- AsClF4 (space group Imm2): r²SCAN+rVV10 conduction-band effective mass 1.08 m_0
- TlBeF<sub>5</sub> (space group I-4): r²SCAN+rVV10 conduction-band effective mass 0.70 m_0
- TiGe<sub>3</sub>O<sub>8</sub> (space group P-4m2): r²SCAN+rVV10 conduction-band effective mass 0.58 m_0
- Pb2CdTeO6 (space group R-3): r²SCAN+rVV10 conduction-band effective mass 1.10 m_0